With HSE06, we obtain for Ba1 Mo1 O8 P2 (#2) an optical dielectric constant of 3.11, a n of 1.76, a birefringence Δn of 0.081, a sub-bandgap reflectance of 0.076 and an electronic contribution to the polarizability of 16.8 Å³ per formula unit.